DFT results

AgCuLu2Pb2 [P3m1] by DFT-r2SCAN => atomic volume 23 Å^3/atom
BiNbTa2(001) surface [I4/mmm] by r2SCAN+rVV10 => surface formation energy 0.3 J m⁻²
CMo2N2Sc [P6_3/mmc] by DFT-r2SCAN => theoretical density 7.40 g/cm³, decomposition energy ΔE_d (compound minus competing phases) 10 meV per atom, cohesive energy of the solid 6.39 eV/atom, density of states at the Fermi energy 0.30 per eV per atom
Cu2HgI4(110) surface [P-42m] by r2SCAN+rVV10 => electron affinity (semilocal DFT) 4.64 eV, semi-local DFT ionization potential (IP) 5.38 eV